First-principles data

harmonic transition-state theory on RPBE//rev-vdW-DF2 gives the reaction Al(N(CH3)2)(iPr-amd)* → Al(N(CH3)2)* + iPr-amd* on Al/Co-terminated CoAl(110) (iPr-amd: N,N'-diisopropylacetamidinate) (remark: the program warned about an electronic state) a log10(k1/s⁻¹), forward step, T = 200 °C of -3.6, a log10(k1/s⁻¹), forward step, T = 300 °C of -0.8, a log10(k1/s⁻¹), forward step, T = 400 °C of 1.2 and a log10 of the backward rate constant in site⁻¹ s⁻¹ at 300 °C and unit coverages of 7.4. ωB97M-V//r²SCAN+rVV10 predicts that the reaction AlI2* + F* + HI(g) → AlI3* + HF(g) at a top Al atom (originally bonded to 2 O and 2 F) on am-Al₂O₃ with 7.2 F per nm² of surface (1.11 nm² surface cell) (remark: not checked against measurements; a state may be metastable; one patch of a glass that a learned potential made; the surface is metastable, as it has a lower form) has a reaction energy of ligand uptake of 1.28 eV.